r2SCAN gives cubic silver (Ag) [Fm-3m] (under (001)[110] shear, all other stress components relaxed) (remark: past the first instability in r2SCAN) an effective elastic constant of the slowest sound wave at shear strain γ = 14% of -1.3 GPa and an effective elastic constant of the slowest sound wave at shear strain γ = 17.5% of -4.9 GPa.
PBEsol predicts that cubic cobalt (Co) [Fm-3m] (under uniaxial tension along [110], all other stress components relaxed) has a smallest Christoffel matrix eigenvalue ρv² over all directions at 5% tensile strain of 42.1 GPa.
r2SCAN predicts that cubic platinum dialuminide (PtAl2) [Fm-3m] (CaF2-type, under uniaxial tensile stress along [210]) (remark: past the first instability in r2SCAN) has a smallest Christoffel matrix eigenvalue ρv² over all directions at 10% tensile strain of -11.3 GPa, a smallest Christoffel matrix eigenvalue ρv² over all directions at 12.5% tensile strain of -17.6 GPa, a smallest Christoffel matrix eigenvalue ρv² over all directions at 20% tensile strain of -22.3 GPa and a smallest Christoffel matrix eigenvalue ρv² over all directions at 30% tensile strain of -51.4 GPa.
r2SCAN predicts that Ru [Fm-3m] (under a constant hydrostatic tension of 2 GPa, in tension along [111], other stresses relaxed, stress and strain counted from the hydrostatic state) has a smallest Christoffel matrix eigenvalue ρv² over all directions at 2.5% tensile strain of 112.6 GPa.